{"compound": "Hf5Ir3", "space_group": "P63/mcm", "method": "r2SCAN", "5d-projected local density of states at the Fermi level per eV per hafnium atom": 0.98, "5d-projected local density of states at the Fermi level per eV per iridium atom": 0.23}
{"compound": "Y2Cr2C3", "space_group": "C2/m", "method": "r2SCAN", "4d-projected local density of states at the Fermi level per eV per yttrium atom": 0.30, "3d-projected local density of states at the Fermi level per eV per chromium atom": 0.72, "2p-projected local density of states at the Fermi level per eV per carbon atom": 0.13}
{"compound": "Hf2FeNi", "space_group": "P4/mmm", "method": "r2SCAN", "5d-projected local density of states at the Fermi level per eV per hafnium atom": 0.61, "3d-projected local density of states at the Fermi level per eV per iron atom": 0.45, "3d-projected local density of states at the Fermi level per eV per nickel atom": 0.54}
{"compound": "TiPd3In2", "space_group": "Cmmm", "method": "r2SCAN", "3d-projected local density of states at the Fermi level per eV per titanium atom": 0.96, "4d-projected local density of states at the Fermi level per eV per palladium atom": 0.16, "5s-projected local density of states at the Fermi level per eV per indium atom": 0.049, "5p-projected local density of states at the Fermi level per eV per indium atom": 0.22}